First-principles data

Task: estimate the r2SCAN with independent particles and HSE06's gap result for Ruddlesden–Popper Ba3Zr2O7.
Answer: electronic permittivity by independent particles 3.99, Abbe number 36.5, spread of the onset of absorption between polarisations 0.20 eV and absorption coefficient at 589 nm 0.00 per μm